Mg2Zn3S5 (space group I-4m2), on the lattice of Mg2Cd3S5 / MS1 / mean electron effective mass 0.22 electron masses
rhombohedral Al6Si5 (space group R-3c), uniaxially strained by -1% along [0001] / MN12-SX / mean electron effective mass 0.45 electron masses
tetragonal Pb3Zn2S5 (space group I4/mmm) / r²SCAN+rVV10 / mean electron effective mass 0.21 electron masses
orthorhombic Tl2ZnS2 (space group Ibam) / GGA-PBEsol / mean electron effective mass 0.32 electron masses
cubic Rb2MgMnF6 (space group Fm-3m), FM ordering / r²SCAN / mean electron effective mass 0.48 electron masses
tetragonal Sc2In3Al2N7 (space group I4mm) / r²SCAN / mean electron effective mass 0.30 electron masses
Pb2ZnF6 (space group I4/mmm) / GGA-PBEsol / mean electron effective mass 0.81 electron masses
monoclinic CaSbO3 (space group C2/m), fixed SrSbO3 cell / DFT-LDA / mean electron effective mass 0.49 electron masses
TiGeO4 (space group P-4m2) / GGA-PBEsol / mean electron effective mass 0.36 electron masses
monoclinic SrGe2I6 (space group C2/m) / DFT-LDA / mean electron effective mass 0.42 electron masses
rhombohedral Cd6ZnS2Se5 (space group R3m), -2.4% (0001) biaxial strain / r²SCAN / mean electron effective mass 0.11 electron masses
monoclinic MgCdZn4Te6 (space group Cm) / GGA-PBEsol / mean electron effective mass 0.10 electron masses
monoclinic Hg3Pb2S2Te3 (space group Cm) / BEEF-vdW / mean electron effective mass 0.30 electron masses
trigonal TlMgSbBr6 (space group P-31c) / SCAN+rVV10 (remark: doubtful) / mean electron effective mass 0.73 electron masses
tetragonal Ga4AlAs5 (space group I-4), (001) in-plane biaxial strain of +1.5%, no out-of-plane cell relaxation / SCAN / mean electron effective mass 0.05 electron masses
triclinic C9H6AuClN3PS3 (space group P-1), under 2 GPa pressure / rVV10 (remark: doubtful: two programs disagree under rVV10) / mean electron effective mass 4.61 electron masses